DFT results

barium hydride (010) surface (Pnma), 6.2 Å film
functional: r2SCAN
calculated smallest direct gap: 3.313 eV

tetragonal hafnia (100) surface, 8.9 Å film
functional: MACE-MPA-0 (machine-learned potential)
surface energy: 1.41 J/m²

RuPt₃Ni₂ (C2/m)
functional: PBEsol
mean distance from Pt to its 12 nearest neighbours: 2.668 Å

TiCuAl₂ (100) surface (Pmn2₁), 6.2 Å film
functional: PBEsol
surface energy: 1.74 J/m²

cubic cadmium selenide (110) surface (F4̄3m), 8.6 Å film
functional: PBEsol+D3(BJ)
ionization potential: 5.71 eV
experiment: CdSe (phase not stated): ionisation energy = 6.62 eV (single crystal, (110) face, 1x1 surface)

WSSe, neutral Vac_{S} defect in a sheet, 36-atom cell, from the pure elements
functional: PBEsol
formation energy: 3.28 eV

SnCuO2 (P4mm), sheet, 1 layer
functional: PBE+D3(BJ)
remark: doubtful: the k-mesh, or the interpolation on it, may be too coarse
work function: 5.06 eV

CoNiAl₂ (110) surface (P4/mmm), 8.2 Å film
functional: WC
net magnetic moment: 0.00 μB per atom